Computed values

Formula & Symmetry & Method & Remark & net magnetization [μB/atom] \\
\hline
Tl$_{3}$Pd$_{13}$ & P4/mmm & r²SCAN & the magnetic order is undecided & 0.0 \\
PtLaGe & I4$_{1}$md & GGA-PBE & - & 0.0 \\
NiPrBC & P4/nmm & r²SCAN & 4f moments left out & 0.0 \\
LuErCl$_{6}$ & C2/c & r2SCAN+rVV10 & 4f moments left out & 0.0 \\